DFT results

- B-Ta2O5, tantalum-site germanium (GeTa), 1 out of 8: revPBE0 calculated ε(lowest unoccupied) − ε(highest occupied) 3.088 eV, net magnetic moment of the simulation cell (spin only) 1 μB, max. atomic spin moment ms 0.823 μB
- 8H-ZnS (P63mc), Ti substituting for Zn (site 4 of 4), 1 in 24: r2SCANh calculated ε(lowest unoccupied) − ε(highest occupied) 1.490 eV, net magnetic moment of the simulation cell (spin only) 2 μB, max. atomic spin moment ms 1.535 μB
- TiTe (I41md): HSE calculated ε(lowest unoccupied) − ε(highest occupied) 0.021 eV
- ordered BeS0.5Se0.5 (I-42d, no. 122), sulfur-site arsenic (AsS), 1 out of 8: HSE calculated ε(lowest unoccupied) − ε(highest occupied) 0.000 eV
- In4Al2NP5 (Pm), Si substituting for Al (site 2 of 2), 1 in 4: optB88-vdW calculated ε(lowest unoccupied) − ε(highest occupied) 0.000 eV
- CdHg3ZnTe5 (R3m), Bi substituting for Te (site 4 of 5), 1 in 20: GGA-PBEsol calculated ε(lowest unoccupied) − ε(highest occupied) 0.000 eV
- Ga2Te5 (I4/m, no. 87), gallium-site niobium (NbGa), x_Nb = 25%: HSE (remark: doubtful: the moment doesn't fit the electron count, so bands are partly filled on this k-mesh) calculated ε(lowest unoccupied) − ε(highest occupied) 0.000 eV, net magnetic moment of the simulation cell (spin only) 1 μB, max. atomic spin moment ms 0.766 μB
- Ga4As3Bi (Amm2, no. 38), arsenic-site germanium (GeAs) (site 1 of 2), x_Ge = 16.7%: GGA-PBEsol calculated ε(lowest unoccupied) − ε(highest occupied) 0.000 eV
- InHg2CuSe4 (Cm, no. 8), neutral vacancy on the copper sublattice (VCu), supercell of 32 atoms: GGA-PBEsol calculated ε(lowest unoccupied) − ε(highest occupied) 0.000 eV
- Ba3SiO5 (I4/mcm, no. 140), silicon-site molybdenum (MoSi), 1 out of 4: GW (G0W0 from r2SCAN) calculated ε(lowest unoccupied) − ε(highest occupied) 1.837 eV
- Ga2In2AsSb3 (Amm2, no. 38), neutral arsenic-on-antimony antisite defect (AsSb) (site 1 of 2), supercell of 32 atoms: HSE calculated ε(lowest unoccupied) − ε(highest occupied) 0.000 eV
- ZnHg6Se3Te4 (Cm, no. 8), neutral vacancy on the tellurium sublattice (VTe) (site 1 of 4), supercell of 42 atoms: BEEF-vdW calculated ε(lowest unoccupied) − ε(highest occupied) 0.000 eV
- Ga4NAs3 (Pm), Bi substituting for As (site 1 of 3), 1 in 12: HSE calculated ε(lowest unoccupied) − ε(highest occupied) 0.153 eV
- RhCo3Sb12 (R-3), neutral Sb-on-Co antisite, 32-atom cell: r²SCAN calculated ε(lowest unoccupied) − ε(highest occupied) 0.000 eV
- WMoS2Te2 (P-3m1): HSE calculated ε(lowest unoccupied) − ε(highest occupied) 0.000 eV
- In4BiCuSe8 (R3m, no. 160), neutral vacancy on the selenium sublattice (VSe) (next to 1 Cu and 3 In), supercell of 28 atoms: GGA-PBEsol calculated ε(lowest unoccupied) − ε(highest occupied) 0.190 eV